Calculated properties

With transition-state theory on ωB97M-V//r²SCAN+rVV10, we obtain for MoO2Cl2 adsorbed on a full inhibitor layer of trimethoxy(phenyl)silane (bound by SiPh(OMe)3 + H* → SiC8H11O2* + CH4O; 2.1 per nm²), less one molecule per cell, on amorphous SiO2 with 4.1 OH per 100 Å² of surface (cell footprint 1.45 nm²) (remark: not checked against measurements; one patch of a glass that a learned potential made; the reference layer relaxed to a lower form; the slab has a lower form; with estimated vibrations) a Arrhenius activation energy of molecular desorption (400 °C) of 1.00 eV, a log10 of the rate constant of molecular desorption in s⁻¹ (250 °C) of 8.0, a log10 of the rate constant of molecular desorption in s⁻¹ (400 °C) of 10.2 and a log10 of the rate constant of molecular desorption in s⁻¹ (550 °C) of 11.6.